First-principles data

formula  space group  system  functional  result
NbPt12Sb2Zr  I4/mmm  -  PET-OMat-S (machine-learned potential)  G_Hill 48.85 GPa; polycrystalline Young's modulus (Hill) 134.7 GPa; single-crystal elastic constant C11 223.3 GPa; single-crystal elastic constant C12 164.5 GPa; single-crystal elastic constant C13 158.6 GPa; single-crystal elastic constant C33 261.6 GPa
Ir7Pb6Y4  Im-3m  -  PET-OMAD-S (machine-learned potential)  G_Hill 64.18 GPa; polycrystalline Young's modulus (Hill) 165.9 GPa; single-crystal elastic constant C11 219.6 GPa; single-crystal elastic constant C12 89.78 GPa; single-crystal elastic constant C44 63.69 GPa; Voigt-Reuss-Hill Poisson ratio ν_VRH 0.292
F6MnZn  P312  -  MACE-MPA-0 (machine-learned potential)  G_Hill 32.63 GPa; polycrystalline Young's modulus (Hill) 83.01 GPa; single-crystal elastic constant C11 93.13 GPa; single-crystal elastic constant C12 38.69 GPa; single-crystal elastic constant C13 42.15 GPa; single-crystal elastic constant C33 117.7 GPa
Ru7V  Fm-3m  -  PBEsol  G_Hill 178.2 GPa; polycrystalline Young's modulus (Hill) 452.0 GPa; single-crystal elastic constant C11 475.9 GPa; single-crystal elastic constant C12 249.4 GPa; single-crystal elastic constant C44 241.5 GPa; Voigt-Reuss-Hill Poisson ratio ν_VRH 0.268
GeHf5N8  F-43m  -  PET-OMAD-S (machine-learned potential)  G_Hill 99.11 GPa; polycrystalline Young's modulus (Hill) 258.3 GPa; single-crystal elastic constant C11 337.9 GPa; single-crystal elastic constant C12 158.9 GPa; single-crystal elastic constant C44 106.1 GPa; Voigt-Reuss-Hill Poisson ratio ν_VRH 0.303
AlF6K2  P-3m1  15 GPa  PET-MAD-S 1.6 (machine-learned potential)  G_Hill 39.27 GPa; polycrystalline Young's modulus (Hill) 105.0 GPa; single-crystal elastic constant C11 154.2 GPa; single-crystal elastic constant C12 79.71 GPa; single-crystal elastic constant C13 85.01 GPa; single-crystal elastic constant C33 159.3 GPa
Ta3Co7FeAl  P3m1  -  SevenNet-0 (machine-learned potential)  G_Hill 36.97 GPa; polycrystalline Young's modulus (Hill) 104.7 GPa; single-crystal elastic constant C11 284.1 GPa; single-crystal elastic constant C12 178.0 GPa; single-crystal elastic constant C13 166.6 GPa; single-crystal elastic constant C33 269.6 GPa
I2SeSr2  R-3m  with the lattice vectors of Sr2TeI2  BEEF-vdW  G_Hill 4.21 GPa; polycrystalline Young's modulus (Hill) 10.62 GPa; single-crystal elastic constant C11 26.91 GPa; single-crystal elastic constant C12 5.14 GPa; single-crystal elastic constant C13 1.91 GPa
CdHg3Te8Zn4  P3m1  -  SevenNet-0 (machine-learned potential)  G_Hill 10.16 GPa; polycrystalline Young's modulus (Hill) 27.84 GPa; single-crystal elastic constant C11 46.49 GPa; single-crystal elastic constant C12 29.41 GPa; single-crystal elastic constant C13 27.22 GPa; single-crystal elastic constant C33 63.08 GPa
Lu8AsP3Sb4  I4/mmm  -  PET-OMat-S (machine-learned potential)  G_Hill 44.79 GPa; polycrystalline Young's modulus (Hill) 111.3 GPa; single-crystal elastic constant C11 129.0 GPa; single-crystal elastic constant C12 64.25 GPa; single-crystal elastic constant C13 22.12 GPa; single-crystal elastic constant C33 173.8 GPa
HfMo2Si2Zr  Pmn21  -  PET-MAD-S 1.6 (machine-learned potential)  G_Hill 105.2 GPa; polycrystalline Young's modulus (Hill) 258.4 GPa; Voigt-Reuss-Hill Poisson ratio ν_VRH 0.228; polycrystalline longitudinal elastic wave velocity vl 5.895 km s⁻¹; aggregate shear-wave velocity VS 3.501 km s⁻¹; θD from elastic constants 451.6 K
Ba3O9Ru2Sc  P-3m1  -  MACE-MPA-0 (machine-learned potential)  G_Hill 73.58 GPa; polycrystalline Young's modulus (Hill) 189.2 GPa; Voigt-Reuss-Hill Poisson ratio ν_VRH 0.286; polycrystalline longitudinal elastic wave velocity vl 6.167 km s⁻¹; aggregate shear-wave velocity VS 3.376 km s⁻¹; θD from elastic constants 467.6 K
BFMg2O3  R-3c  -  PBEsol  G_Hill 18.66 GPa; polycrystalline Young's modulus (Hill) 51.77 GPa; single-crystal elastic constant C11 154.0 GPa; single-crystal elastic constant C12 65.57 GPa; single-crystal elastic constant C13 51.89 GPa
Ag2MgSe4Sn  I-42m  -  PET-OMat-S (machine-learned potential)  G_Hill 13.58 GPa; polycrystalline Young's modulus (Hill) 36.91 GPa; single-crystal elastic constant C11 52.65 GPa; single-crystal elastic constant C12 39.68 GPa; single-crystal elastic constant C13 37.78 GPa; single-crystal elastic constant C33 57.64 GPa
BaCrPO6  P312  on the lattice of BaMoPO6  r2SCAN  G_Hill 47.68 GPa; polycrystalline Young's modulus (Hill) 121.3 GPa; single-crystal elastic constant C11 218.3 GPa; single-crystal elastic constant C12 90.02 GPa; single-crystal elastic constant C13 31.70 GPa; single-crystal elastic constant C33 115.6 GPa
Ta6W  C2/m  -  SevenNet-l3i5 (machine-learned potential)  G_Hill 31.25 GPa; polycrystalline Young's modulus (Hill) 89.21 GPa; Voigt-Reuss-Hill Poisson ratio ν_VRH 0.427; polycrystalline longitudinal elastic wave velocity vl 3.838 km s⁻¹; aggregate shear-wave velocity VS 1.368 km s⁻¹; θD from elastic constants 176.5 K
GaNb2  I4/mmm  -  PET-OMAD-S (machine-learned potential)  G_Hill 53.07 GPa; polycrystalline Young's modulus (Hill) 142.5 GPa; single-crystal elastic constant C11 211.5 GPa; single-crystal elastic constant C12 155.9 GPa; single-crystal elastic constant C13 97.99 GPa; single-crystal elastic constant C33 231.8 GPa
AlB4N5  I-4  -  SevenNet-l3i5 (machine-learned potential)  G_Hill 189.2 GPa; polycrystalline Young's modulus (Hill) 467.3 GPa; single-crystal elastic constant C11 512.1 GPa; single-crystal elastic constant C12 155.2 GPa; single-crystal elastic constant C13 203.9 GPa; single-crystal elastic constant C33 497.2 GPa
Mo6Nb2W  C2/m  -  SevenNet-l3i5 (machine-learned potential)  G_Hill 46.11 GPa; polycrystalline Young's modulus (Hill) 130.3 GPa; Voigt-Reuss-Hill Poisson ratio ν_VRH 0.413; polycrystalline longitudinal elastic wave velocity vl 5.408 km s⁻¹; aggregate shear-wave velocity VS 2.082 km s⁻¹; θD from elastic constants 276.7 K
Co2PtSi4Ti  Pm  -  SevenNet-0 (machine-learned potential)  G_Hill 23.79 GPa; polycrystalline Young's modulus (Hill) 67.89 GPa; Voigt-Reuss-Hill Poisson ratio ν_VRH 0.427; polycrystalline longitudinal elastic wave velocity vl 5.086 km s⁻¹; aggregate shear-wave velocity VS 1.818 km s⁻¹; θD from elastic constants 257.4 K
C14H8Te2  P21/c  -  rVV10  G_Hill 4.70 GPa; polycrystalline Young's modulus (Hill) 12.32 GPa; Voigt-Reuss-Hill Poisson ratio ν_VRH 0.311
ZrMn2Pd9  P4/mmm  -  PET-OMat-S (machine-learned potential)  G_Hill 59.46 GPa; polycrystalline Young's modulus (Hill) 156.8 GPa; single-crystal elastic constant C11 192.5 GPa; single-crystal elastic constant C12 121.6 GPa; single-crystal elastic constant C13 121.3 GPa; single-crystal elastic constant C33 184.9 GPa
As4Ga3In5P4  R3m  -  PET-MAD-S 1.6 (machine-learned potential)  G_Hill 32.44 GPa; polycrystalline Young's modulus (Hill) 82.96 GPa; single-crystal elastic constant C11 109.9 GPa; single-crystal elastic constant C12 40.80 GPa; single-crystal elastic constant C13 33.68 GPa; single-crystal elastic constant C33 127.0 GPa
Co2PdPt  P4/nmm  -  EAM (force field)  G_Hill 60.96 GPa; polycrystalline Young's modulus (Hill) 166.2 GPa; single-crystal elastic constant C11 311.9 GPa; single-crystal elastic constant C12 140.7 GPa; single-crystal elastic constant C13 182.4 GPa; single-crystal elastic constant C33 211.5 GPa